DFT results

Within MS2, rock-salt CsBr is found to have a calculated lowest direct band-gap energy E_dir of 4.977 eV. As measured, CsBr (CsCl type, Pm-3m) has a band gap of 7.3 eV (mostly low-temperature values).